Calculated properties

r²SCAN predicts that an In atom (neighbours O at 2.09, 2.17, 2.19, 2.32, 2.34 and 2.38 Å; nearest metal Ga at 2.99 Å; 5.09 Å from the defect) at an O vacancy holding one H (charge 0; as H on metal; the missing O was bonded to 2 In and 1 Zn; nearest metals Zn at 1.7 Å, In at 2.3 Å, In at 2.4 Å, Ga at 3.2 Å and Ga at 3.7 Å) in InGaZnO4 in a low-density amorphous state at 4.75 g/cm³ (remark: a learned potential made the glass; this form is never the stable one in HSE06) has a net s spin on the atom (in its PAW sphere) of 0.005 electrons, a net p spin on the atom (in its PAW sphere) of 0.004 electrons and a net d spin on the atom (in its PAW sphere) of 0.001 electrons.